Ca2WSe5 (space group C2); DFT (LDA); calculated minimum vertical band gap: 0.476 eV